rhombohedral Y2Ru3Ni (R-3m, no. 166) (+1% biaxial strain parallel to (11-20)) was studied in PET-OMAD-S (machine-learned potential), where its strain energy per atom equals 1.295 meV/atom and its average of the two in-plane principal stresses (tension taken as positive) equals 1.270 GPa. Mg2TiSiO6 (R3) (+1% uniaxial strain along [0001]) was studied in r2SCAN meta-GGA (remark: doubtful: it includes the strain energy of another functional's geometry), where its strain energy per atom equals 2.833 meV/atom. Within GGA-PBEsol, monoclinic YSc4InN6 (Cm, no. 8) ([010]–[001] shear strain: +2.4%) is found to have a strain energy per atom of 2.894 meV/atom and a tangential stress of 3.235 GPa. Within PET-OMat-S (machine-learned potential), corundum-type In2O3 (uniaxial strain ε = +0.75% along [11-20]) is found to have a strain energy per atom of 0.413 meV/atom and a tension-positive uniaxial stress of 1.333 GPa.